Task: estimate the MACE-MPA-0 (machine-learned potential) result for a (100)-oriented tetragonal Zr4NiGa surface (I422, tetragonal) (6.7 Å film).
Answer: surface formation energy 1.79 J/m^2

Q: What does GGA-PBEsol give for a neutral O vacancy in Cs2UO2Cl4 (C2/m) (36-atom cell)?
A: The computed widest DOS gap near the Fermi level E_F is 2.142 eV and the computed HOMO-LUMO gap is 0.000 eV.

Q: What does vdW-DF-cx give for a substitutional Si impurity at the Pb site (SiPb) in rock-salt PbSe (6.25% Si)?
A: The computed widest DOS gap near the Fermi level E_F is 0.247 eV and the computed HOMO-LUMO gap is 0.247 eV.
As measured, undoped PbSe (NaCl type, Fm-3m) has a band gap of 0.26 eV (at L).

Q: What does DFT-LDA give for Cl substituting for S in NaCNS (Pnma) (1 in 8) (remark: doubtful: it includes the strain energy of another functional's geometry)?
A: The substitution energy E_sub is 1.12 eV.

Task: estimate the HSE06 hybrid DFT result for perovskite YTiO3 (Pnma) (remark: doubtful: differences from other cells or methods may come from unequal k-meshes, smearings or other settings).
Answer: max. atomic spin moment m_s 0.844 μB
Experiment gives it an ordered moment of 0.77 μB (powder, for Ti, low temperature, neutron diffraction).

Task: estimate the PET-OMat-S (machine-learned potential) result for a substitutional Pb impurity at the Y site (PbY) in rhombohedral ordered YAs0.5Sb0.5 (R-3m, rhombohedral) (1 in 14).
Answer: substitution energy E_sub 3.34 eV

Q: What does HSE06 hybrid DFT give for Rb substituting for Cs in CsCeCuS3 (Cmcm) (16.7% Rb)?
A: The cell parameter a is 4.042 Å, the unit-cell edge length b is 15.29 Å, the unit-cell edge length c is 10.37 Å, the mean distance between the dopant and its 13 nearest neighbours is 3.785 Å and the ΔV_atom/V_atom is -0.749 %.

Q: What does PBEsol+D3 give for a (001)-oriented orthorhombic HgSe surface (Pmmn, orthorhombic) (19.2 Å film) (remark: doubtful: it includes the strain energy of another functional's geometry)?
A: The surface formation energy is 0.36 J/m^2.